| Compound | System | Theory | Remark | Result |
|---|---|---|---|---|
| O vacancy with added NH near the interface of SiO2 on the polar faces of 4H-SiC | 0.9 Å inside the amorphous SiO₂ layer from interface 1, which it forms with the Si face ((0001)) of 4H-SiC | r2SCAN | one site in one model; not checked against measurements | passivation reaction energy (negative if exothermic) exchanging atoms with N2 molecules and H2 molecules (Fermi level at mid-gap of 4H-SiC) -2.70 eV; passivation reaction energy (negative if exothermic) from NH3, releasing H2 (Fermi level at mid-gap of 4H-SiC) -1.71 eV |
| V_O with NH added, near the amorphous SiO₂/amorphous InGaZnO₄ interface | a-SiO₂ side of interface 1, d = 1.6 Å | HSE06 | one site in one model; not checked against measurements | energy of the passivating reaction with atom exchange against N₂ and H₂ molecules (negative when exothermic), Fermi level mid-gap in amorphous InGaZnO₄ 0.34 eV; passivation energy, NH₃ in and H₂ out, exothermic < 0, Fermi level at amorphous InGaZnO₄ mid-gap 1.45 eV |